Computed values

We ran transition-state theory on optB88-vdW//r2SCAN+rVV10 (no better than guessing on published processes) on the initial uptake of tetrakis(tert-butoxo)hafnium with no inhibitor on bare Cu(111) versus 4H-SiC(0001), with one OH on each top Si atom (precursor at 10 Pa) (remark: r2SCAN+rVV10 missed its lab check on sticking probabilities; first steps on ideal surfaces, not a film's selectivity; this approach missed its lab check on selectivity) and found that its orders of magnitude in uptake-rate ratio, Cu(111) over hydroxylated SiC, at 150 °C is 3.3.